| Crystal | Space group | Case | Functional | Remark | Result |
|---|---|---|---|---|---|
| LaIrSi<sub>3</sub> | I4mm | - | PBEsol+SOC | - | density of states N(E) averaged over approximately E<sub>F</sub> ± 0.2 eV 0.309 states/eV per atom |
| ordered Ba<sub>0.5</sub>Sr<sub>0.25</sub>Ca<sub>0.25</sub>S | Cmmm | - | r²SCAN+rVV10 | - | calculated minimum vertical band gap 2.588 eV |
| Be<sub>3</sub>Hg<sub>2</sub>ZnS<sub>6</sub> | P3m1 | -2.4% (0001) biaxial strain | GGA-PBEsol | - | softest optical mode frequency at q = 0 (negative if unstable) 10.74 cm-1 |
| RbCdBiF<sub>6</sub> | P312 | lattice fixed to that of RbHgBiF<sub>6</sub> | GGA-PBEsol | - | mean electronic dielectric constant ε<sub>∞</sub> 2.298; long-wavelength index of refraction (isotropic average) 1.516; birefringence (n<sub>e</sub> − n<sub>o</sub>) -0.133 |
| Y<sub>2</sub>AgO<sub>2</sub> | I4/mmm | - | LDA | - | softest optical mode frequency at q = 0 (negative if unstable) 80.66 cm-1 |
| MgLu2GeO6 | R3 | -1.2% biaxial strain in the (0001) plane | r²SCAN | without LO-TO splitting | highest phonon wavenumber at q = 0 (without LO–TO splitting) 704 cm-1 |
| Ti<sub>2</sub>CrFe | Fm-3m | - | MACE-MPA-0 (machine-learned potential) | - | ΔE<sub>f</sub> -0.16 eV atom⁻¹ |
| BaYAuTe3 | P21/m | - | GGA-PBEsol | - | incompressibility 37 GPa |
| Zn3CdSSeTe2 | Cm | - | GGA-PBEsol | - | average electron effective mass 0.09 mₑ |
| InFeF<sub>6</sub> | P-1 | -0.5% axial strain in the [11-20] direction | GGA-PBEsol | - | net spin moment 0.00 μB per atom |
| GaIn2Sb3 | P3m1 | - | GGA-PBEsol | - | incompressibility 45 GPa |
| GdScO3 | Pnma | +2% uniaxial strain along [100] | B1WC | - | net spin moment 1.40 μB per atom |
| ordered Ga<sub>0.5</sub>Al<sub>0.5</sub>As | Pmm2 | - | LDA | - | calculated minimum vertical band gap 0.950 eV |
| ordered Sn<sub>0.125</sub>Ge<sub>0.125</sub>Si<sub>0.75</sub> | R3m | - | HSE | doubtful: it includes the strain energy of another functional's geometry | ΔE<sub>f</sub> 0.08 eV atom⁻¹ |
| La2GeSi | Amm2 | - | TPSS | doubtful: it includes the strain energy of another functional's geometry | ΔE<sub>f</sub> -0.81 eV atom⁻¹ |
| K<sub>2</sub>PdSe<sub>2</sub> | Cmc2<sub>1</sub> | lattice fixed to that of K<sub>2</sub>PdS<sub>2</sub> | BLYP | - | calculated VBM–CBM gap 1.07 eV |